First-principles data

With PET-OMat-S (machine-learned potential), we obtain for the (100) surface of Al2B3N5 [C2] (6.3 Å film) a specific surface energy of 2.09 J/m2.
Calculations on the (0001) surface of Th-Cd compound ThCd3 [P63/mmc] (9.8 Å thick film) with optB86b-vdW (remark: doubtful: it includes the strain energy of another functional's geometry) yield a specific surface energy of 1.12 J/m2.